First-principles data

Task: estimate the r2SCAN result for 2H-strontium cobaltite.
Answer: enthalpy of formation -2.03 eV per atom

Task: estimate the r2SCAN result for orthorhombic F2O4SbTa (I2_12_12_1, orthorhombic).
Answer: magnetization M 0.00 Bohr magnetons per atom